Computed values

1. cubic AlGa3Sb4 (space group P-43m), H interstitial (H_i): DD-RSH-CAM (+1/-1) charge transition level above the VBM 0.44 eV, (+1/-1) charge transition level below the CBM 0.66 eV
2. monoclinic Nb13CuO33 (space group C2/m), W substitutional on Nb (WNb), site 4i at 0.07 0 0.73: r2SCAN with HSE06 band edges (remark: further charges may be stable; By its imaginary polar vibration the perfect crystal would distort at 0 K, and these numbers are for the undistorted form) (+1/0) charge transition level above the VBM 1.97 eV
3. monoclinic ZnCu2SiTe3S (space group Cm), P substitutional on Si (PSi): HSE06 (+1/0) charge transition level above the VBM 0.52 eV, donor ionization energy (+1/0) 0.59 eV, acceptor ionization energy (0/-1) 0.68 eV, (0/-1) charge transition level below the CBM 0.42 eV
4. trigonal BiGeTe3 (space group P-31m), I substitutional on Te (ITe): HSE06 (+1/-1) charge transition level above the VBM 0.54 eV, (+1/-1) charge transition level below the CBM 0.20 eV
5. monoclinic hafnium(IV) oxide (space group P21/c), Nb-O pair (Nb_Hf–O_i): r²SCAN (+3/+2) charge transition level above the VBM -0.19 eV
6. tetragonal ZrBaN2 (space group P4/nmm), Ho substitutional on Ba (HoBa): r2SCAN with HSE06 band edges (remark: further charges may be stable; 4f levels left out) (+1/0) charge transition level above the VBM 2.06 eV
7. rhombohedral LaAlO3 (space group R-3c), F on O's site next to N on O's site: PBE0 (+5/+4) charge transition level above the VBM 1.06 eV, (+1/0) charge transition level above the VBM 2.27 eV
8. CeHf3O8 (space group P1), Gd on Ce's site: r2SCAN with HSE06 band edges (remark: 4f levels left out) acceptor ionization energy (0/-1) 0.86 eV, (0/-1) charge transition level below the CBM 2.80 eV